crystal  symmetry  case  method  result
triclinic C7H10O5  #1  pressure: 4 GPa  revPBE0  calculated band gap 7.2 eV
Hf2Nb2C3  C2/m  -  DFT (r2SCAN)  volume 13 Å³/atom